DFT results

Calculations on ZnSnF6 (space group Fm-3m) with DFT (PBEsol) yield a bulk modulus of 88 GPa. Calculations on rhombohedral Cd₂Zn₃STe₄ (space group #160) with Stillinger-Weber (force field) yield a bulk modulus of 52 GPa. With hybrid DFT (HSE06), we obtain for BaSrIn4O8 (space group Pm) a bulk modulus of 112 GPa. Calculations on InScO3 (space group R32) with DFT (PBEsol) yield a bulk modulus of 177 GPa. With DFT (PBEsol), we obtain for tetragonal CaIn₂Se₄ (space group #97) a bulk modulus of 34 GPa. Calculations on cubic Sn₃InO (space group #221) with hybrid DFT (HSE06) yield a bulk modulus of 63 GPa. With EAM (force field), we obtain for PtAl7 (space group C2/m) a bulk modulus of 103 GPa. Calculations on RbBaBi (space group P4/nmm) with DFT (PBEsol) yield a bulk modulus of 15 GPa.